DFT results

- TaNb5 in F-43m: LDA (VWN) (remark: doubtful: it includes the strain energy of another functional's geometry) ΔH<sub>mix</sub> from the Fd-3m end members Nb and Ta -14.10 meV per atom